{"formula": "silicon (100) (clean p(2×2) buckled-dimer starting surface, added fluorine coverage 13.5 nm⁻²)", "case": "one impact of a neutral 25 eV Ar atom, incident along the normal, aimed at a point 0.1 Å from the highest atom, which is F, on a line that passes 0.10 Å from F 1.0 Å above the top and 1.01 Å from Si 0.2 Å below the top, slab at 0 K", "xc": "r2SCAN molecular dynamics", "remark": "one trajectory, not a mean", "closest approach d_min of the incident particle to any F atom [Å]": 1.54, "closest approach d_min of the incident particle to any Si atom [Å]": 2.49, "maximum E_recoil over all Si atoms of the slab [eV]": 10.03, "maximum E_recoil over all F atoms of the slab [eV]": 17.64}